DFT results

| crystal | symmetry | functional | mean electron effective mass [m_e] |
|---|---|---|---|
| barium cerium actinium nitride (BaCeAcN3) | P21/m, no. 11 | r2SCAN | 5.40 |